Calculated properties

formula	symmetry	system	functional	result
ZnGaON	Pca21	vacant Zn site (VZn)	r2SCAN with HSE06 band edges	ZPL (e⁻ capture at q = -1) 0.75 eV; E_rel (e⁻ capture at q = -1) 0.65 eV; avg. phonon energy (e⁻ capture at q = -1) 56 meV; Huang–Rhys factor S (lower bound, electron capture, q = -1) 11.5; classical energy barrier to non-radiative electron capture by the defect in charge state -1 0.00 eV
SnV2O6	P-31m	(10-12) surface plane, terminated by O over a half-occupied layer of Sn and O	DFT (r2SCAN)	E_surf 0.75 J m-2
UBr2Cl	Cmcm	-	r2SCAN+rVV10	net magnetic moment of the monolayer 3 μB per formula unit; layer thickness z_max − z_min from atomic coordinates 3.95 Å; center-to-center distance between adjacent layers in the bulk 6.22 Å; closest interlayer contact distance 3.67 Å
Li3AlN2	Ia-3	vacant N site (VN), under growth conditions most conducive to the defect, on the 8a site at (0, 0, 0)	r2SCAN with HSE06 band edges	formation energy with the Fermi level at midgap 1.08 eV